At the LC-ωPBE-D3(BJ)/SMD//B3LYP-D4 level, Si–O bond cleavage in Si(OH)F2-OSiH3 (a cluster model of SiO2) by H3PO4 in aqueous solution (2 additional explicit H₂O, etchant at 1 mol L⁻¹, associative reaction path) (remark: this method missed its lab check; the change with temperature is unreliable) shows a log10(k_Eyring/s⁻¹) per bond at 80 °C with 1 mol/L etchant of 4.8 and a log10(k_Eyring/s⁻¹) per bond at 160 °C with 1 mol/L etchant of 4.7.